## wurtzite GaN (P6_3mc), fluorine-indium pair (F_N–In_Ga), charge +2, Cs symmetry, atom: the defect's F, with 3 Ga and 1 In as neighbours
RPBE at r2SCAN's lattice results
Einstein wavenumber ν̃_E in the stiffest direction with the remaining atoms held fixed (supercell of 72 sites, one k-point): 300 cm-1